DFT results

- SnHfS4 [Imma], neutral Hf on the Sn site (Hf_Sn), 24-atom supercell: HSE06@PBE computed widest band gap in the vicinity of the Fermi level 1.014 eV, computed gap between the highest occupied and lowest unoccupied levels 1.014 eV
- Sn4MgGeO6 [Pmm2]: r²SCAN electron effective mass m* 0.41 m₀